First-principles data

## rhombohedral KClF₆ (R-3, rhombohedral)
PBEsol results
remark: doubtful: two programs disagree under PBEsol
lowest ω_opt(Γ) (< 0 if imaginary): 36.20 cm-1

## tetragonal ordered Ca₀.₅Sr₁.₅Zn (P4mm, tetragonal), keeping the BaSr₃Zn₂ lattice
r2SCAN results
phonon-limited basal-plane resistivity at 300 K: 29.41 μΩ-cm
c-axis electron-phonon resistivity at 300 K: 30.07 μΩ-cm
EPC constant λ: 0.306
electron MFP at 300 K: 7.727 nm

## cubic ordered V₃Sn₀.₅Ge₀.₅ (Pm-3, cubic)
PET-OMat-S (machine-learned potential) results
transverse acoustic velocity vT in polycrystalline form: 2.284 km/s
Debye temperature from elastic constants: 315.6 K

## rhombohedral GaPd₃Ca₂ (R-3m, rhombohedral)
r2SCAN results
c-axis resistivity–mean free path product: 10.33 10⁻¹⁶ Ω m²

## trigonal LuSc₂LaO₆ (P3m1, trigonal), keeping the LaY₂LuO₆ lattice
WC results
theoretical lowest direct band-gap energy E_dir: 3.225 eV

## orthorhombic ordered Sr₂Sb₀.₅As₀.₅ (Cmcm, orthorhombic)
r2SCAN results
theoretical electronic band gap: 0.00 eV

## TiSTe (P-6m2), at 6 GPa
rVV10 results
lowest ω_opt(Γ) (< 0 if imaginary): 37.47 cm-1

## monoclinic GaNaRb₂I₄ (P2/m, monoclinic)
r2SCAN results
remark: without LO-TO splitting
ω_max(Γ): 122 cm-1

## rhombohedral Sn₂CdPb₂S₅ (R-3m, rhombohedral), (0001)-plane biaxial strain: +1.5%
r2SCAN results
lattice parameter a: 4.175 Å
c: 49.39 Å
mass density: 6.177 g cm⁻³
average nearest-neighbor distance: 2.900 Å
minimum first-shell coordination distance d_min of Sn: 2.913 Å
maximum first-shell Sn–neighbour separation r_max: 2.926 Å

## cubic ZnMg₃N (Pm-3m, cubic)
mBEEF results
enthalpy of formation: -0.39 eV per atom

## orthorhombic In₂GaBBi₂Sb₂ (Pmm2, orthorhombic)
PBEsol results
Debye temperature from elastic constants: 184.9 K

## Al4PAs3 (R3m), at 4 GPa
r2SCAN results
volume strain εV: -4.458 %

## monoclinic TlSbF₄ (C2, monoclinic)
PBEsol results
polycrystalline shear modulus in the Voigt-Reuss-Hill approximation: 5.39 GPa
polycrystalline Young's modulus (Hill): 14.26 GPa
isotropic Poisson ratio (VRH): 0.323
longitudinal acoustic velocity (polycrystalline average): 1.899 km/s
transverse acoustic velocity vT in polycrystalline form: 0.972 km/s

## orthorhombic NiRuMo₂ (Cmmm, orthorhombic)
MACE-MPA-0 (machine-learned potential) results
Debye temperature from elastic constants: 412.9 K

## monoclinic Sb₂PS₂ (C2/m, monoclinic)
r²SCAN+SOC results
remark: doubtful: it includes the strain energy of another functional's geometry
enthalpy of formation: -0.18 eV per atom

## Ge7S2Se2Te3 (R-3m)
PBEsol results
elastic stiffness coefficient c44: 69.06 GPa
isotropic Poisson ratio (VRH): 0.201
longitudinal acoustic velocity (polycrystalline average): 4.618 km/s
transverse acoustic velocity vT in polycrystalline form: 2.825 km/s
Debye temperature from elastic constants: 329.0 K